First-principles data

Task: estimate the DFT (r2SCAN) result for Ca3Ti5O12 in Ia-3d (remark: the magnetic order is undecided).
Answer: net magnetic moment 0.10 μB per atom

Task: estimate the Boltzmann equation in r2SCAN+rVV10 result for ScSbS3 in Pnma (temperature: 300).
Answer: mean lattice thermal conductivity at 300 K by the Boltzmann equation in r2SCAN 2.62 W/(m K), lattice thermal conductivity in r2SCAN with dispersion forces at 300 K in the worst direction 1.10 W/(m K), ratio of the best direction's lattice thermal conductivity to the worst's at 300 K by the Boltzmann equation in r2SCAN 4.78, mean width of the phonons, as a share of their frequency, in r2SCAN with dispersion forces at 300 K 2.3 % and share of the lattice thermal conductivity that is tunnelling between modes at 300 K by the Boltzmann equation in r2SCAN 7.90 %